First-principles data

r2SCAN+D4 run on (001) Bi3O2S3 surface [No. 139] finished: valence band maximum below the vacuum level = 4.75 eV
r2SCAN run on (001) ZrMgN2 surface [No. 141] finished: valence band maximum below the vacuum level = 4.06 eV
r2SCAN run on (10-14) TiAlCo3O8 surface [No. 166], nonmagnetic calculation finished: valence band maximum below the vacuum level = 5.83 eV
r2SCAN run on (111) Mg3Cs4F10 surface [No. 64] finished: valence band maximum below the vacuum level = 6.52 eV